PET-MAD-S 1.6+D3(BJ) (machine-learned potential) gives Be<sub>2</sub>Cl<sub>3</sub>I (Cm) a G<sub>Hill</sub> of 6.23 GPa, an aggregate Young's modulus Y (VRH) of 15.77 GPa and a Poisson's ratio (Voigt–Reuss–Hill average) of 0.266. PET-OMAD-S (machine-learned potential) gives HfZn3 (Pm-3m) (on the lattice of NbZn3) a G<sub>Hill</sub> of 67.04 GPa, an aggregate Young's modulus Y (VRH) of 169.0 GPa, an elastic stiffness constant C<sub>11</sub> of 169.3 GPa, an elastic stiffness constant C<sub>12</sub> of 91.66 GPa, an elastic stiffness constant C<sub>44</sub> of 96.60 GPa and a Poisson's ratio (Voigt–Reuss–Hill average) of 0.260.